{"formula": "galena (PbS)", "case": "interstitial chromium atom", "xc": "hybrid DFT (HSE06)", "remark": "a lower state may be missing; a further charge may be stable; this method missed its lab check", "maximum stable charge state, q_max [e]": 2, "minimum stable charge q_min [e]": 0.00}
{"formula": "Ta2C", "sg": "P-3m1", "case": "dissolved Be, rich limits set by the pure elements or spontaneous vacancies, ignoring other compounds", "xc": "optB86b-vdW on r²SCAN geometries", "remark": "not checked against measurements", "Ta-rich equilibrium activation enthalpy of interstitial diffusion, with its most stable site as the zero of energy [eV]": 3.46, "C-rich equilibrium activation enthalpy of interstitial diffusion, with its most stable site as the zero of energy [eV]": 3.20}
{"formula": "CuAu-I ordered InGaAs2", "sg": "P-4m2, no. 115", "case": "cadmium on the gallium site, In and Ga in alternate (001) planes (the real alloy is mostly random), charge -1, atom: Ga with 4 As at 2.42 to 2.49 Å, 4.2 Å from the defect", "xc": "DFT (r2SCAN)", "ground-state q_Bader(Ga) [e]": 0.68, "Δq_Bader(Ga) relative to the pristine bulk [e]": 0.00}
{"formula": "bare, unpassivated (001) surface of the monoclinic polymorph of HfO2", "case": "surface Hf atom (bonded to 6 O, and to Cl of the adsorbate; 1.2 Å below the adsorbate-free surface's top heavy atom) beside intact adsorbed TaCl5, areal coverage of 0.95 per square nanometer", "xc": "r²SCAN ΔSCF on r²SCAN+rVV10 geometries", "remark": "its lab check passed, but had no case like this; the surface is metastable, as it has a lower form; at best metastable, as a reacted form is lower; less sure for a transition metal in a compound", "Hf 4f7/2 binding energy shift relative to the substrate peak [eV]": 0.32, "initial-state part of BE(Hf 4f7/2) − BE(substrate Hf 4f7/2) [eV]": 0.27, "final-state term of ΔEB(Hf 4f7/2) relative to the substrate peak [eV]": 0.05}
{"formula": "the reaction Al(CH3)3* → Al(CH3)2* + CH3* on Al/Ni-terminated NiAl(110) precovered with 2.1 PF3 per nm²", "case": "0.94 nm² cell", "xc": "harmonic transition-state theory on optB88-vdW//rev-vdW-DF2", "remark": "the same calculation in rev-vdW-DF2 missed its lab check on clean surfaces' barriers; may be too fast, as any rise to the separated fragments isn't counted", "base-10 logarithm of the forward reaction rate constant in s⁻¹ at 200 °C": 10.0, "base-10 logarithm of the forward reaction rate constant in s⁻¹ at 300 °C": 10.4, "base-10 logarithm of the forward reaction rate constant in s⁻¹ at 400 °C": 10.6, "log10 γ (reaction probability per gas-phase collision with the surface, no blocking by the layer, 300 °C)": -0.3}
{"formula": "Sc(CH3NCH2) on the Sc/Si-terminated ScSi(010) surface (c < a < b setting)", "xc": "rev-vdW-DF2", "d(Sc–N) in the adsorbate [Å]": 2.12, "d(C–N) in the adsorbate [Å]": 1.46}
{"formula": "monolayer of MoS2", "case": "one impact of a neutral 75 eV Ar atom, incident along the normal, aimed at a point 0.1 Å from the highest atom, which is S, on a line that passes 0.10 Å from S at the top and 1.73 Å from Mo 1.6 Å below the top, slab at 0 K", "xc": "PBEsol on r²SCAN geometries", "remark": "not checked against measurements; a longer run might end differently; one trajectory, not a mean", "net impact-induced energy change after slab relaxation, counting departed species at rest and taking the unimpacted slab plus free projectile as zero [eV]": 6.39}
{"formula": "Ru(0001) with one fcc-bound H atom per top-layer Ru atom", "case": "intact adsorbed HfI4, areal coverage of 0.99 per square nanometer", "xc": "r²SCAN on r²SCAN+rVV10 geometries", "work function after adsorption [eV]": 4.93}
{"formula": "the reaction Si2H6* → SiH3SiH2* + H* on Si-terminated tetragonal MoSi2(112) precovered with 4.0 PF3 per nm²", "case": "1.24 nm² cell", "xc": "rev-vdW-DF2", "remark": "this method missed its lab check on clean surfaces' barriers; the layer has a lower arrangement that the search missed; the surface itself rearranges; counts from the reactant's rearranged layer; the top may be too high, as its layer is in a higher form than the reactant's; the search may have missed a lower arrangement of the layer; it binds differently on the clean surface", "transition-state energy relative to that on the clean surface, both referenced to the gas phase [eV]": -0.03}
{"formula": "AsH3 on clean β-Si3N4(0001)", "case": "undissociated, 0.67 molecules/nm²", "xc": "r²SCAN+rVV10", "remark": "not checked against measurements; the surface is metastable, as it has a lower form; at best metastable, as a reacted form is lower in r2SCAN+rVV10", "electronic adsorption energy ΔE_ads, exothermic negative [eV]": -1.56}
{"formula": "reaction SiH3N(CH3)2* → N(CH3)2* + SiH3* on Si-terminated PtSi(011) (axes b < a < c) precovered with 15.8 Si per nm²", "case": "lateral cell area: 1.58 nm²", "xc": "optB88-vdW//rev-vdW-DF2", "remark": "the same calculation in rev-vdW-DF2 missed its lab check on clean surfaces' barriers; the surface itself rearranges; the search may have missed a lower arrangement of the layer; DFT didn't follow the whole path", "Ea from the adsorbed reactant [eV]": 0.29, "apparent activation barrier, referenced to the gas-phase reactant [eV]": -0.91, "transition-state energy relative to that on the clean surface, both referenced to the gas phase [eV]": 0.00}
{"formula": "gaseous AsCl2(hmds)⁺", "case": "doublet, cation of: (bis(trimethylsilyl)amino)dichloroarsine", "xc": "ωB97X-D3(BJ)", "Hirshfeld spin population on the bis(trimethylsilyl)amido ligand": 0.87}
{"formula": "single interstitial Ge atom in a-Ni50Ta50", "case": "largest interstitial voids as initial sites, relaxed, arithmetic mean over sites", "xc": "RPBE on r²SCAN geometries", "remark": "the same calculation in r2SCAN missed its lab check; a learned potential made the glass; single hops understate the barrier to diffusion", "lowest barrier for a single hop [eV]": 1.10}
{"formula": "aqueous conversion of [VO(C2H4NO2)(H2O)3]⁺ (distorted octahedral, doublet, ligand bound by 1 amine N and 1 carboxyl O) to [VO(C2H5NO2)(OH)(H2O)3]⁺ (octahedral, doublet, ligand bound by 1 carboxyl O, protonated at amine N)", "case": "balanced by liquid water; ligand, in any protonation state: glycinate", "xc": "PBE0-D3(BJ)/SMD//B3LYP-D4 with no outer waters", "remark": "not checked against measurements", "standard Gibbs free energy change at 25 °C [kJ mol⁻¹]": 21.8}
{"formula": "Nb at the Ru(0001)/O-terminated α-quartz SiO2(0001) coincidence interface", "case": "one solute per 0.82 nm² of interface, lattice-matched at 13:4 surface cells with a 13.9° twist, mismatch strain of -0.9% and -0.9% taken up by SiO2", "xc": "DFT-PBEsol", "remark": "not checked against measurements; an idealized interface, with no sites tried inside the SiO2; may depend strongly on the coverage", "lowest segregation energy, referenced to a substitutional site in bulk Ru (negative values favour segregation) [eV]": -2.32}
{"formula": "MgZnO2 in space group Pmc2₁ doped to 1.3×10²¹ cm⁻³ with Mo on the Zn sublattice (6.25% of sites)", "case": "ordered alloy, periodic array of neutral dopants, at the undoped r2SCAN lattice, site symmetry 1, no spin-orbit coupling", "xc": "LAK on r²SCAN geometries", "remark": "not checked against measurements; another form is close in energy, and other methods may prefer it; its carriers are neither clearly free nor bound; the conduction band edge is ill-defined", "doping-induced shift of the lowest majority-spin CBM sublevel [eV]": -0.474, "spectral weight of the lowest level arising from conduction-band-edge splitting in the majority-spin channel [%]": 51, "change in energy on doping of the second-lowest component of the split majority-spin conduction band edge [eV]": 0.469, "spectral weight of level 2 (second-lowest in energy) of the split conduction band edge, majority spin [%]": 43}
{"formula": "bare Ti(0001)", "case": "ordered monolayer of the carboxylic acid C9H18O2 (R-COOH → RCOO* + ½ H2, R = octyl), 5.39 molecules per nm², 2 per cell", "xc": "BEEF-vdW on rev-vdW-DF2 geometries", "remark": "this kind of calculation missed its lab check; r2SCAN+rVV10's magnetism here may be an artefact; such changes were mostly too negative; a carboxylate has bent over, and binds through its carbon too; without spin, though the layer may be magnetic", "work function change upon coating [eV]": -1.25}
{"formula": "amorphous InGaZnO4 with 6.9 OH/nm²", "case": "band of the Al-O stretch of O bonded to Al, Ga and In (mixed with the In-O stretch of O bonded to Al, Ga and In; one mode per cell) at the reacting site after the step O-AlMe(OiPr)* + H2O → O-Al(OH)(OiPr)* + CH4 (earlier: AlMe2(OiPr) monomer binds at O-H and loses Me as CH4), A_cell = 1.2 nm²", "xc": "rev-vdW-DF2", "remark": "not checked against measurements; one small patch, and a learned potential made the glass; the product may have lower forms", "surface-normal component of the infrared intensity per cell [km/mol]": 16}
{"formula": "α-cristobalite SiO2(101) with single silanols (one OH per surface Si) at 4.9 per nm²", "case": "reaction O-WF5* + H2 → O-WHF4* + HF (co-reactant's ligand exchange; following O-H* + WF6 → O-WF5* + HF; the grafted W is bonded to one O of the surface), lateral cell area of 1.63 nm²", "xc": "RPBE//r²SCAN+rVV10", "remark": "r2SCAN+rVV10 missed its lab check on barriers", "transition-state energy relative to the adsorbed state [eV]": 1.78, "ETS − E(separated reactants) [eV]": 1.85, "Eb,rev referenced to the adsorbed products [eV]": 0.18, "effective energy barrier including the desorption step (largest climb from any state to any later state) [eV]": 1.90}
{"formula": "amorphous oxide with a metal composition of In:Ga:Zn = 1:1:2", "case": "In atom (bonded to 4 O at 2.06 to 2.16 Å), defect-free, melt-quenched sample 8", "xc": "r²SCAN with semicore states", "remark": "such values missed their lab check, which had only other elements; a learned potential made the glass", "¹¹⁵In C_Q [MHz]": -283}
{"formula": "4H-SiC(0001):H (1 ML H on the top Si layer) after substitution of 12.2 H nm⁻² by Cl", "case": "removal of one surface atom as CCl4(g), A = 0.98 nm² per surface cell", "xc": "HSE06//r²SCAN+rVV10", "remark": "not checked against measurements; a rebuilt layer, which a real surface needn't reach; an upper bound; on the hexagonally stacked one of this polytype's two terraces", "ΔE_removal at the most favorable site found, with any ligands drawn from the surface [eV]": 10.41}
{"formula": "GaF3 (bulk)", "sg": "R-3c", "case": "etch reaction GaF3(s) + CO(g) → GaF3(CO)(g)", "xc": "rev-vdW-DF2//r²SCAN+rVV10", "remark": "only r2SCAN+rVV10 has a lab check's verdict", "net reaction energy per atom removed [eV]": 1.72}
{"formula": "amorphous gallium zinc oxide with an atomic Ga:Zn ratio of 2:1", "case": "O atom (bonded to 3 Ga; 3.50 Å from the defect) at an O vacancy (charge 0; the missing O was bonded to 2 Ga and 2 Zn; nearest metals Zn at 2.1 Å, Ga at 2.2 Å, Ga at 2.2 Å, Zn at 2.3 Å and Ga at 3.5 Å)", "xc": "LAK on r²SCAN geometries", "remark": "such values missed their lab check; a learned potential made the glass", "¹⁷O quadrupole coupling C_Q (eQV_zz/h) [MHz]": 6.08}
{"formula": "HfZrO4", "sg": "Pc, no. 7", "case": "carbon–tantalum defect pair (C_O–Ta_Hf), ordered phase of the alloy, minimum-energy defect configuration at each q", "xc": "DD-r²SCAN", "remark": "not checked against measurements", "algebraically smallest eigenvalue of Pij, the elastic dipole tensor, in the +3 charge state with EF at the valence-band edge (positive if the crystal expands) [eV]": -0.6, "elastic dipole P_mid (intermediate eigenvalue, positive for outward expansion of the crystal), charge +3, EF = VBM [eV]": 7.2, "most positive principal value of the elastic dipole tensor for charge state +3, Fermi level pinned at the VBM (positive for an expansive defect) [eV]": 10.1}
{"formula": "amorphous In-Ga-Zn oxide (In:Ga:Zn = 2:3:1)", "case": "O atom (bonded to 1 In, 1 Ga and 1 Zn; 2.86 Å from the defect) at an O vacancy holding one H (charge +1; as H on metal; the missing O was bonded to 1 In, 1 Ga and 2 Zn; nearest metals Zn at 1.9 Å, Zn at 2.0 Å, Ga at 2.1 Å, In at 2.4 Å and In at 3.3 Å)", "xc": "LAK on r²SCAN geometries", "remark": "such values missed their lab check; a learned potential made the glass", "¹⁷O quadrupole coupling C_Q (eQV_zz/h) [MHz]": 4.16}
{"formula": "InAl3P4", "sg": "P-43m", "case": "interstitial W, an ordered alloy, in the growth that favours it most, with chemical potentials relative to the elements of -0.09 eV for W", "xc": "r²SCAN with HSE06 band edges", "remark": "a lower state may be missing; the defect may not keep this charge in a larger cell; an unsure finite-size correction; not checked against measurements", "defect formation energy ΔHD,q (q = +4, EF = EV) [eV]": 2.94}
{"formula": "beta-Ga2O3", "sg": "C2/m, no. 12", "case": "titanium–hydrogen defect pair (Ti_Ga–H_i), charge +1, at a 6-fold site of Ga, C1 symmetry, atom: the defect's H, with 1 O as neighbours", "xc": "DFT (r2SCAN)", "largest wavenumber from the one-atom partial Hessian (rest of the lattice frozen) [cm^-1]": 3282, "single-atom vibrational frequency along the axis of intermediate stiffness with all other atoms frozen [cm^-1]": 1103, "Einstein wavenumber along the softest principal axis (all other atoms fixed) [cm^-1]": 668}
{"formula": "Ru2Al3", "sg": "I4/mmm, no. 139", "case": "migration of the helium interstitial", "xc": "DFT (r2SCAN)", "remark": "not checked against measurements; reaching this path from the most stable site may cost more", "energy barrier to diffusion parallel to the (001) plane uncorrected for zero-point vibrations [eV]": 0.45, "ZPE-corrected diffusion barrier in the (001) plane [eV]": 0.42}
{"formula": "GaN", "sg": "P6_3mc, no. 186", "case": "decohesion at a (10-10) layer of interstitial oxygen atoms, wurtzite, 1.51 O atoms/nm² (1 per 4 primitive surface cells), charge-neutral supercell, cleaved across an interlayer spacing of 1.84 Å, both faces terminated by Ga and N", "xc": "DFT (r2SCAN)", "remark": "on a k-mesh that may miss the band edges", "theoretical Eg with the two halves rigidly pulled apart by 0.25 Å [eV]": 1.72, "theoretical Eg with the two halves rigidly pulled apart by 0.45 Å [eV]": 1.43, "theoretical Eg with the two halves rigidly pulled apart by 0.65 Å [eV]": 1.20, "theoretical Eg with the two halves rigidly pulled apart by 0.9 Å [eV]": 0.97, "theoretical Eg with the two halves rigidly pulled apart by 1.4 Å [eV]": 0.68, "theoretical Eg with the two halves rigidly pulled apart by 2.2 Å [eV]": 0.50}
{"formula": "Ga replacing Si near the interface of an amorphous SiO2 layer on amorphous InGaZnO4", "case": "z = 5.7 Å into a-SiO2 (z = 0 at interface 2), bonding neighbors: 4 O", "xc": "HISS", "remark": "one site in one model; involves a charge at which the stack's own anions bond to each other; the same calculation in HSE06 missed its lab check", "+1/-1 trap level above the valence band edge of amorphous InGaZnO4 [eV]": 1.63}
{"formula": "bare MgO(100)", "case": "C atom (bonded to 3 H and C; one of 4 alike) of intact adsorbed Si(OEt)4, coverage 0.71 per nm²", "xc": "r²SCAN on r²SCAN+rVV10 geometries", "ground-state partial charge on C from Bader analysis [e]": 0.06, "final-state partial charge on C from Bader analysis, including the charge of the core hole [e]": -1.11, "adsorbate's uptake of Bader electrons in response to core ionisation (overstates the charge transfer)": 0.10, "difference between the highest and lowest initial-state C 1s shifts of like atoms [eV]": 0.26}
{"formula": "wurtzite Al0.86Sc0.14N(0001) capacitor with short-circuited Ni(111) electrodes", "case": "8 cation layers thick, ordered alloy with minority cations in zigzag chains, fcc Ni strained to match the film, abrupt interfaces, single domain", "xc": "r²SCAN+rVV10", "remark": "not checked against measurements", "normal component of the electric field within the film (negative if directed against the polarisation) [MV/cm]": 1.4}